Calculations on an In atom (bonded to 4 O at 2.00 to 2.12 Å) in low-density amorphous InGaZnO₄ (4.75 g/cm³) (quenched structure 6, no defects) with HSE06 on r2SCAN geometries (remark: such values missed their lab check, which had only other elements; a learned potential made the glass) yield a quadrupole coupling C_Q of ¹¹⁵In of -268 MHz.